Computed values

Task: estimate the PBE+D3(BJ) result for SnReS2Se2 (P3m1) (ε_biax = -3% in the (0001) plane).
Answer: DOS within ~0.4 eV of E$_{F}$ 0.616 states/eV per atom, energy difference ΔE with respect to the unstrained lattice 17.60 meV/atom and half-trace of the in-plane stress tensor (compression negative) -3.159 GPa

Q: What does DFT (PBEsol) give for B$_{3}$NiPd$_{2}$ (#63) (+2% uniaxial strain along [010])?
A: The DOS within ~0.4 eV of E$_{F}$ is 0.310 states/eV per atom, the energy difference ΔE with respect to the unstrained lattice is 2.255 meV/atom and the longitudinal stress in uniaxial tension (+) or compression (−) is 3.772 GPa.

Task: estimate the DFT (PBE) result for NaPd$_{10}$Y (#191) (+1.6% uniaxial strain along [0001]).
Answer: DOS within ~0.4 eV of E$_{F}$ 0.819 states/eV per atom

Q: What does DFT (PBE) give for Al$_{2}$CuO$_{2}$S$_{2}$ (#74) (+1% uniaxial strain along [010])?
A: The DOS within ~0.4 eV of E$_{F}$ is 0.258 states/eV per atom.

Task: estimate the DFT (PBE) result for Ba$_{2}$FeNbO$_{6}$ (BFN) (#38) (spins alternating (100) planes).
Answer: DOS within ~0.4 eV of E$_{F}$ 0.191 states/eV per atom, maximum spin magnetic moment on a single atom 3.382 μ_B and energy difference E − E(FM start) -7.76 meV per Fe atom

Task: estimate the DFT (PBEsol) result for CHf$_{4}$N$_{2}$ (#67) (+0.8% biaxial strain in the (001) plane).
Answer: DOS within ~0.4 eV of E$_{F}$ 0.463 states/eV per atom, energy difference ΔE with respect to the unstrained lattice 2.067 meV/atom and half-trace of the in-plane stress tensor (compression negative) 3.142 GPa

Task: estimate the r2SCAN+rVV10 result for W3MoSe3Te5 (Pm).
Answer: DOS within ~0.4 eV of E$_{F}$ 0.224 states/eV per atom

Q: What does vdW-DF give for Li5Sn7 (I4mm) (on the lattice of Ir5Sn7)?
A: The DOS within ~0.4 eV of E$_{F}$ is 0.392 states/eV per atom.

Q: What does revPBE give for NbO$_{8}$Zr$_{3}$ (#115) (at 1.5 GPa) (remark: doubtful)?
A: The DOS within ~0.4 eV of E$_{F}$ is 0.255 states/eV per atom.

Q: What does DFT-LDA give for BInN$_{2}$ (#146) (remark: doubtful)?
A: The DOS within ~0.4 eV of E$_{F}$ is 0.067 states/eV per atom.

Q: What does DFT (PBEsol) give for NaTa2O5 (Cmmm)?
A: The DOS within ~0.4 eV of E$_{F}$ is 0.164 states/eV per atom and the maximum phonon frequency at Γ (simulation cell) is 747.8 1/cm.

Q: What does DFT (PBE) give for BFeNi (#8)?
A: The DOS within ~0.4 eV of E$_{F}$ is 0.764 states/eV per atom, the spin polarisation near the Fermi level is -33.89 % and the maximum spin magnetic moment on a single atom is 2.103 μ_B.

Q: What does r2SCAN meta-GGA give for MoS$_{9}$W$_{2}$ (#65) (at 1 GPa)?
A: The DOS within ~0.4 eV of E$_{F}$ is 0.546 states/eV per atom.

Q: What does DFT (PBEsol) give for ordered Ta$_{0.5}$Nb$_{0.5}$W (#12) (C2/m order with 67% unlike pairs)?
A: The DOS within ~0.4 eV of E$_{F}$ is 0.662 states/eV per atom and the E − E(P2/m ordering) is -4.681 meV/atom.

Task: estimate the LAK result for Pt8Ge3Si (Pmm2).
Answer: DOS within ~0.4 eV of E$_{F}$ 0.353 states/eV per atom

Q: What does DFT (PBE) give for Al$_{3}$O$_{4}$ (#74) (at 6 GPa)?
A: The DOS within ~0.4 eV of E$_{F}$ is 0.180 states/eV per atom.